Simulation summary

optB88-vdW//rev-vdW-DF2 gives *CCCHO → *CHCC + *O over Rh(100) (remark: the same calculation in rev-vdW-DF2 missed its lab check) an activation barrier from the adsorbed reactant of 1.23 eV.
transition-state theory with Eckart tunneling on PW6B95-D3(BJ)//ωB97X-D3(BJ) gives B(CH3)(NH2)2 + NH3 → B(NH2)3 + CH4 (gas-phase protonolysis) (remark: the same calculation in ωB97M-V missed its lab check on rates) a log10 of the rate constant in cm³ molecule⁻¹ s⁻¹ (100 °C, high-pressure limit) of -41.5, a log10 of the rate constant in cm³ molecule⁻¹ s⁻¹ (200 °C, high-pressure limit) of -35.7, a log10 of the rate constant in cm³ molecule⁻¹ s⁻¹ (300 °C, high-pressure limit) of -31.8 and a log10 of the rate constant in cm³ molecule⁻¹ s⁻¹ (400 °C, high-pressure limit) of -28.9.
HSE06 hybrid DFT gives interstitial H near Si3N4 on polar GaN faces (interface 1: amorphous Si3N4 on the (0001) Ga-terminated face of GaN, site 2.7 Å into the Si3N4, bonded to 1 N at q = +2, to 1 Si at q = -1) (remark: one site in one model; one charge is only metastable; the glass itself may hold the carrier; the defect moves or rebonds away from this site; this method missed its lab check) a transition level above valence band of GaN (+2/+1) of -0.15 eV, a transition level below conduction band of GaN (+2/+1) of 3.36 eV, a transition level above valence band of amorphous Si3N4 (+2/+1) of -0.60 eV and a transition level below conduction band of amorphous Si3N4 (+2/+1) of 5.04 eV.
RPBE//rev-vdW-DF2 predicts that the reaction Ru(OH)* + H* → Ru* + H2O* on Al/Ru-terminated RuAl(110) (remark: this method puts whole depositions too far uphill) has a reaction energy (each species adsorbed separately) of 0.99 eV.
r2SCAN+rVV10 gives a 4-atom Co cluster on Si(111), with one CH3 on each top Si atom (unreacted with the surface) (remark: this method missed its lab check; may include a change of the surface itself; an atom lies within the surface; the lowest form lies wholly beneath the top layer; the two forms lie at unlike depths, so it's no preference of shape; its magnetic state differs between methods; the flat form isn't level) an energy of the heaped or upright form less the flat-lying form of 3.11 eV.
HSE06-D3(BJ)//r2SCAN+rVV10 gives the reaction Mg-O-H* + Ti(OMe)4 → Mg-O-Ti(OMe)3* + MeOH (next cycle's ligand exchange; following O-H* + MgCp2 → O-Mg(C5H5)* + CpH and then O-Mg(C5H5)* + H2O → O-Mg(OH)* + CpH; the grafted Mg is bonded to two O and one OH of the surface) on low-cristobalite SiO2(101) carrying 4.9 single (Q³) SiOH groups per 100 Å² (calculated in a cell of 1.63 square nanometers) (remark: not checked against measurements; the starting surface has a lower form) an adsorption energy before reaction (negative if bound) of -2.06 eV, a reaction energy (from the separated reactants to the separated products) of -0.92 eV, a reaction energy (from the separated reactants to the adsorbed products, before desorption) of -1.70 eV and a desorption energy of the gaseous product of 0.78 eV.
binary-encounter-Bethe (BEB) theory on G0W0 levels//ωB97X-D3(BJ) predicts that gaseous BCl(OH)2 (name: chlorodihydroxyborane) (remark: not checked against measurements) has a total electron-impact ionization cross section at 200 eV of 7.00 Å², a total electron-impact ionization cross section at 500 eV of 4.24 Å² and a total electron-impact ionization cross section at 1000 eV of 2.61 Å².
transition-state theory on RPBE with r2SCAN+rVV10's prefactor predicts that one Au adatom at the triangular-microfaceted B step of the Al(111) surface (remark: the same calculation in r2SCAN+rVV10 missed its lab check on barriers; only a scale, as the barrier is under 3 kT) has a rate per path of hopping on the terrace (250 °C) of 1.4e+11 s⁻¹ and a rate per path of hopping on the terrace (400 °C) of 2.4e+11 s⁻¹.